DFT results

At the rev-vdW-DF2//r²SCAN+rVV10 level, MoCl5 adsorbed on a full inhibitor layer of CF3C2H4SH (bound by CF3C2H4SH + OH* → C3H4SF3* + H2O; 2.7 per nm²) on amorphous Al$_{2}$O$_{3}$ with 7.2 OH/nm² (lateral cell area: 1.11 nm²) (remark: not checked against measurements; one patch of a glass that a learned potential made; the slab has a lower form) shows a molecular adsorption energy (negative if bound) of -1.67 eV.
At the PBE0-D3(BJ) level, gaseous Te(SiMe3)2 shows a dipole moment of 1.97 D, a HOMO energy of -5.91 eV, a calculated HOMO-LUMO gap of 5.57 eV, a zero-point energy of 587.3 kJ/mol, a standard entropy at 298 K of 545 J/(mol K) and a harmonic wavenumber of the strongest infrared band of 841 cm-1.
At the r2SCAN level, S replacing Si at the (111) twin boundary in NiSi with the MnP structure (preferred segregation site, areal solute density 1/1.14 nm⁻²) shows a shortest S-Si distance from the solute of 2.18 Å, a shortest S-Ni distance from the solute of 2.21 Å, a Bader charge of the S solute of -0.99 e and a Voronoi volume of the S solute of 12.8 Å³.
At the PBE0-D3(BJ) on r²SCAN+rVV10 geometries level, one Ne atom in amorphous HfSiO$_{4}$ network (lowest-energy site in one cell, centered 3.21 Å from the nearest atom of the pristine glass, shortest contact Ne–O 3.21 Å) (remark: not checked against measurements; a learned potential made the glass) shows a solution energy (from the free gas, negative if bound) of -0.11 eV.
At the r2SCAN level, an In atom (bonded to 4 O; 3.66 Å from the defect) at interstitial H (charge +1; as a hydroxyl; nearest metals Zn at 2.4 Å, Zn at 2.5 Å, Zn at 2.7 Å, In at 3.1 Å and Ga at 3.4 Å) in amorphous InGaZnO$_{4}$ with a low mass density of 5.53 g cm⁻³ (remark: such values missed their lab check, which had only other elements; a learned potential made the glass; includes a lasting rearrangement of the glass) shows a quadrupole coupling C_Q of ¹¹⁵In of -251 MHz and a field-gradient asymmetry η of 0.47.
According to LAK on r²SCAN geometries, a Zn atom (bonded to 3 O; to 4 O without the defect; 1.48 Å from the defect) at an O vacancy holding one H (charge -1; as H on metal; the missing O was bonded to 1 In and 3 Zn; nearest metals Zn at 1.5 Å, Zn at 1.7 Å, Zn at 1.8 Å, Zn at 2.6 Å and Zn at 2.9 Å) in In-Zn-O in the amorphous phase (In:Zn at. ratio 1:3) (remark: such values missed their lab check; a learned potential made the glass; metals trap two of the electrons, and in HSE06 such forms are almost never as stable as charge +1) has a quadrupole coupling C_Q of ⁶⁷Zn of 14.5 MHz.
According to HSE06-D3(BJ)//r²SCAN+rVV10, the reaction O-H* + RuCpEt(CO)2 → O-Ru(C5H5)(CO)2* + C2H6 (RuCpEt(CO)2 = dicarbonyl(cyclopentadienyl)(ethyl)ruthenium) on amorphous Ta$_{2}$O$_{5}$ with 4.7 OH/nm² (lateral cell area: 1.27 nm²) (remark: not checked against measurements; one patch of a glass that a learned potential made; the slab has a lower form) has a reaction energy (from the separated reactants to the adsorbed products) of -1.69 eV, a reaction energy (from the separated reactants to the separated products) of -1.40 eV, a reaction energy (from the separated reactants to the separated products, with the surface annealed) of -1.53 eV and a desorption energy of the gaseous product of 0.29 eV.
At the ωB97M-V/SMD//B3LYP-D4 level, the aqueous cleavage of the Si-O bond of Si(OSiH3)(OH)2-OSiH3 (a cluster model of SiO2) by NH3 (3 further explicit waters, etchant at 1 mol/L, associative path) (remark: this method missed its lab check) shows a Gibbs energy of the third intermediate relative to the separated reactants (adduct, 25 °C) of 98.5 kJ/mol, a Gibbs energy of the fourth transition state relative to the separated reactants (Si-O breaks, 25 °C) of 107.2 kJ/mol and a Gibbs energy of the product complex relative to the separated reactants (25 °C) of 56.1 kJ/mol.
At the r²SCAN+rVV10 on rescaled rev-vdW-DF2 geometries level, one Ir atom filling a single Ru vacancy 1.3 Å beneath the Al-terminated (100) facet of RuAl (remark: the same calculation in rev-vdW-DF2 missed its lab check on pure metals; reference state: run without spin, though it may be magnetic) shows a segregation energy (from the like site 4.3 Å deep, negative if this site is favored) of 0.25 eV.
At the r²SCAN+rVV10//rev-vdW-DF2 level, hfac adsorbed on Ru(0001) (hfac: hexafluoroacetylacetonate) (remark: the same calculation in rev-vdW-DF2 missed its lab check) shows a formation energy (against H2O(g), CH4(g), HF(g) and H2(g)) of 7.88 eV.
According to B2GP-PLYP-D3(BJ)//ωB97X-D3(BJ), the gas-phase dissociative ionization e⁻ + Pd(PMe3) → Pd⁺ + PMe3 + 2 e⁻ (remark: not checked against measurements) has a thermochemical threshold energy at 0 K of 10.55 eV.
According to detailed balance with unit sticking on r²SCAN+rVV10//rev-vdW-DF2, the CH$_{3}$C(CH$_{2}$)OH adsorbate on the Al/Co-terminated CoAl(110) facet (remark: the same calculation in rev-vdW-DF2 missed its lab check on binding energies; the slab's lower magnetic state isn't used) has a log10 of the desorption rate constant in s⁻¹ (200 °C) of -1.4, a log10 of the desorption rate constant in s⁻¹ (300 °C) of 2.1 and a log10 of the desorption rate constant in s⁻¹ (400 °C) of 4.5.